1. BaSi2B2O8 (space group P-3): r2SCAN meta-GGA static permittivity 8.0
2. Li2MgH4 (space group Pbam): r2SCAN meta-GGA electronic permittivity by r2SCAN 3.49